Calculated properties

| Crystal | Space group | System | Theory | Remark | Result |
|---|---|---|---|---|---|
| rutile GeO2 | P42/mnm | S on O's site | r²SCAN with HSE06 band edges | - | transition level ε(+/2+) measured from the VBM 0.73 eV; transition level ε(+/2+) measured down from the CBM 3.01 eV |
| tetragonal BaTiO₃ | P4mm | Oᵢ | HSE06 | further charges may be stable; By its imaginary polar vibration the perfect crystal would distort at 0 K, and these numbers are for the undistorted form | transition level ε(0/+) measured from the VBM 0.67 eV; transition level ε(0/+) measured down from the CBM 2.68 eV; transition level ε(2-/0) measured from the VBM 2.63 eV; transition level ε(2-/0) measured down from the CBM 0.72 eV |
| Mg₃WO₆ | R3̄ | V_W, crystallographic site 3b, atomic coordinates (0, 0, 0.5) | r²SCAN with HSE06 band edges | - | transition level ε(3+/4+) measured from the VBM 1.07 eV |
| titanite-type CaAlSiO₄F | - | V_Al | DD-RSH-CAM | further charges may be stable | transition level ε(-/0) measured from the VBM 2.89 eV; transition level ε(-/0) measured down from the CBM 6.73 eV; transition level ε(2-/-) measured from the VBM 3.87 eV; transition level ε(2-/-) measured down from the CBM 5.76 eV |
| half-Heusler ScPtSb | - | O_Sb | HSE06 | - | transition level ε(2-/-) measured from the VBM 0.47 eV; transition level ε(2-/-) measured down from the CBM 0.47 eV; transition level ε(3-/2-) measured from the VBM 0.69 eV; transition level ε(3-/2-) measured down from the CBM 0.25 eV |
| Y(SeO₃)F | P2₁/m | O_F | HSE06 | - | transition level ε(0/+) measured from the VBM 0.60 eV; transition level ε(0/+) measured down from the CBM 4.90 eV; transition level ε(-/0) measured from the VBM 1.67 eV; transition level ε(-/0) measured down from the CBM 3.83 eV |
| orthorhombic LaTaO₄ | - | W_Ta | r²SCAN with HSE06 band edges | further charges may be stable; The perfect crystal gains by a distortion that a defect or a carrier set off in another calculation, so it is probably unstable at 0 K, and these numbers are for the undistorted form | transition level ε(0/+) measured from the VBM 3.94 eV; transition level ε(0/+) measured down from the CBM 0.97 eV; transition level ε(-/0) measured from the VBM 4.18 eV; transition level ε(-/0) measured down from the CBM 0.73 eV |
| Na₂LuMoO₄(PO₄) | Ibca | Mo_Lu | HSE06 | - | transition level ε(-/0) measured from the VBM 5.06 eV; transition level ε(-/0) measured down from the CBM 0.65 eV |
| marcasite-type RuSb₂ | - | Ge_Sb | DD-RSH-CAM | - | transition level ε(-/0) measured from the VBM 0.00 eV; transition level ε(-/0) measured down from the CBM 0.34 eV |
| Cu₂HgSiTeS₃ | Cm | Pm_Hg | HSE06 | further charges may be stable; 4f levels left out | transition level ε(-/+) measured from the VBM 1.14 eV; transition level ε(-/+) measured down from the CBM 0.07 eV |
| BaCuScTe2Se | Cmcm | Cr on Sc's site | HSE06 | - | transition level ε(-/0) measured from the VBM 0.45 eV; transition level ε(-/0) measured down from the CBM 0.56 eV |
| Li₂MgSi | P4̄3m | Siᵢ | HSE06 | further charges may be stable | transition level ε(0/+) measured from the VBM 0.02 eV; transition level ε(0/+) measured down from the CBM 0.48 eV |